| formula | symmetry | case | theory | remark | result |
|---|---|---|---|---|---|
| baddeleyite-type hafnia | - | nitrogen–fluorine complex (N_i–F_O), lowest-energy configuration for each charge state | DFT-HSE06 | the pair may not be bound; the supercell may bias an open shell's anisotropy; not checked against measurements | ε(+3/+2) − E_VBM at ΔV/V = -1.5% (hydrostatic) 1.830 eV; ε(+3/+2) − E_VBM at ΔV/V = +1.5% (hydrostatic) 1.952 eV; CTL (+3/+2) referenced to the valence band edge, -2% in-plane biaxial strain on (001) 1.885 eV; CTL (+3/+2) referenced to the valence band edge, +2% in-plane biaxial strain on (001) 1.961 eV; Fermi level above E_V at which the stable charge state changes between +3 and +2, at -1% strain under uniaxial stress along [100] 1.883 eV; Fermi level above E_V at which the stable charge state changes between +3 and +2, at +1% strain under uniaxial stress along [100] 1.882 eV |
| beta-silicon nitride | - | technetium replacing silicon (Tc_Si), lowest-energy configuration for each charge state | DFT-HSE06 | the supercell may bias an open shell's anisotropy; not checked against measurements | ε(0/-1) − E_VBM at ΔV/V = -1.5% (hydrostatic) 3.125 eV; ε(0/-1) − E_VBM at ΔV/V = +1.5% (hydrostatic) 3.085 eV; CTL (0/-1) referenced to the valence band edge, -2% in-plane biaxial strain on (001) 3.146 eV; CTL (0/-1) referenced to the valence band edge, +2% in-plane biaxial strain on (001) 3.087 eV; defect level E(0/-1) − E_v in the most stable orientation, uniaxially stressed along [100] to -1% strain 3.114 eV; defect level E(0/-1) − E_v in the most stable orientation, uniaxially stressed along [100] to +1% strain 3.072 eV |
| InGaZnO4 | P2/m | N on O's site next to Si on Ga's site, with its cations ordered, in its lowest form at each charge | DFT-HSE06 | the supercell may bias an open shell's anisotropy; not checked against measurements | ε(+1/0) − E_VBM at ΔV/V = -1.5% (hydrostatic) 1.497 eV; ε(+1/0) − E_VBM at ΔV/V = +1.5% (hydrostatic) 1.582 eV; CTL (+1/0) referenced to the valence band edge, -2% in-plane biaxial strain on (001) 1.634 eV; CTL (+1/0) referenced to the valence band edge, +2% in-plane biaxial strain on (001) 1.422 eV; Fermi level above E_V at which the stable charge state changes between +1 and 0, at -1% strain under uniaxial stress along [100] 1.556 eV; Fermi level above E_V at which the stable charge state changes between +1 and 0, at +1% strain under uniaxial stress along [100] 1.517 eV |